Simulation summary

Formula	Space group	Case	Theory	Remark	Result
Ag	-	-	PBE+D3(BJ)	doubtful	DOS within ~0.2 eV of EF 0.264 states/eV per atom
monoclinic SnPtSe4	P2/m, monoclinic	-	PBE+D3(BJ)	doubtful	DOS within ~0.2 eV of EF 0.091 states/eV per atom
hexagonal Ni2Ge	P63/mmc, hexagonal	-	PBE	-	DOS within ~0.2 eV of EF 0.633 states/eV per atom
purple plague (AuAl2)	Fm-3m, cubic	uniaxial strain ε = -1% along [111]	optB88-vdW	-	DOS within ~0.2 eV of EF 0.312 states/eV per atom; average band velocity magnitude at EF 10.90 10⁵ m/s; strain energy Es 0.811 meV per atom; σ_uniaxial (tensile > 0) -1.284 GPa
VMoGeSi3	Amm2	-	PBEsol	-	DOS within ~0.2 eV of EF 0.358 states/eV per atom
MoReSTe3	P3m1	at 2 GPa	LDA	-	DOS within ~0.2 eV of EF 0.557 states/eV per atom
LaLuH6	R-3m	-	PBE+D3(BJ)	doubtful	DOS within ~0.2 eV of EF 0.051 states/eV per atom
FeB-type TiSi	Pnma	+2% uniaxial strain along [010]	PBE	-	DOS within ~0.2 eV of EF 0.277 states/eV per atom
monoclinic Ta3NbC4	C2/m, monoclinic	-	LDA	-	DOS within ~0.2 eV of EF 0.326 states/eV per atom
rhombohedral VZrC2	R-3m, rhombohedral	-	PBE	-	DOS within ~0.2 eV of EF 0.458 states/eV per atom; average band velocity magnitude at EF 3.918 10⁵ m/s; intraband plasma frequency ωp (isotropic average) 4.423 eV; ħω_p,ab 4.116 eV; Drude plasma frequency for light polarized along c 4.980 eV; ρ0λ averaged over transport directions 11.25 10⁻¹⁶ Ω m²
monoclinic W3Ru	P2/m, monoclinic	+3.6% shear deformation between [010] and [100]	r2SCAN	-	DOS within ~0.2 eV of EF 0.806 states/eV per atom; average band velocity magnitude at EF 4.721 10⁵ m/s; strain energy Es 7.652 meV per atom; τ 4.461 GPa
Ti2CoCu	P4mm	-	AM05	-	DOS within ~0.2 eV of EF 1.097 states/eV per atom; average band velocity magnitude at EF 1.924 10⁵ m/s; spin polarization near the Fermi level -16.36 %; largest single-site spin moment (m_max) 0.408 Bohr magnetons
tetragonal HfTiSe4	I-4m2, tetragonal	5 GPa	r2SCAN	-	DOS within ~0.2 eV of EF 0.211 states/eV per atom
Ti3Ir3GeSi2	P-6	-1% biaxial strain in the (0001) plane	PBEsol	-	DOS within ~0.2 eV of EF 0.659 states/eV per atom; strain energy Es 4.137 meV per atom; average in-plane stress (σxx + σyy)/2 (tensile > 0) -4.612 GPa
fcc CrH2	-	-	PBEsol	not the ground state	DOS within ~0.2 eV of EF 0.643 states/eV per atom; average band velocity magnitude at EF 3.239 10⁵ m/s; spin polarization near the Fermi level -3.15 %; ρ0λ averaged over transport directions 4.922 10⁻¹⁶ Ω m²
monoclinic CoNiCu	C2, monoclinic	-4.5% (010) biaxial strain, out-of-plane dimension fixed	AM05	-	DOS within ~0.2 eV of EF 1.113 states/eV per atom; spin polarization near the Fermi level -70.99 %; largest single-site spin moment (m_max) 1.452 Bohr magnetons; strain energy Es 83.31 meV per atom; average in-plane stress (σxx + σyy)/2 (tensile > 0) -31.34 GPa
CaZn2Sb2	P-3m1	-	TPSS	-	DOS within ~0.2 eV of EF 0.037 states/eV per atom
cubic LaAuCdCu	F-43m, cubic	-	vdW-DF-cx	-	DOS within ~0.2 eV of EF 0.875 states/eV per atom; average band velocity magnitude at EF 4.562 10⁵ m/s
tetragonal Ag6InSn	P4/mmm, tetragonal	+3% (001) biaxial strain	WC	-	DOS within ~0.2 eV of EF 0.300 states/eV per atom
MnFe2Ge	Fm-3m	-	PBE	not the ground state	DOS within ~0.2 eV of EF 1.042 states/eV per atom; average band velocity magnitude at EF 1.371 10⁵ m/s; spin polarization near the Fermi level 94.08 %; largest single-site spin moment (m_max) 2.615 Bohr magnetons; intraband plasma frequency ωp (isotropic average) 2.589 eV; ρ0λ averaged over transport directions 12.95 10⁻¹⁶ Ω m²
NbSe2	-	two-dimensional (2D) nanosheet	LDA	-	DOS within ~0.2 eV of EF 0.884 states/eV per atom
Hf2SiGe	Pmmm	-	PBEsol	-	DOS within ~0.2 eV of EF 0.448 states/eV per atom; average band velocity magnitude at EF 4.574 10⁵ m/s
tetragonal AgHf2Sb3	P-4m2, tetragonal	-	LDA	-	DOS within ~0.2 eV of EF 0.495 states/eV per atom
monoclinic TaGaAs	C2, monoclinic	-	r2SCAN	-	DOS within ~0.2 eV of EF 0.396 states/eV per atom